## MgCd3Zn2O6 (Cm), -0.8% biaxial strain in the (001) plane
r2SCAN results
calculated bandgap energy: 0.72 eV

## P2Se3 (diphosphorus triselenide) (R-3m)
PBE+D3 results
formation energy per atom: 0.02 eV atom⁻¹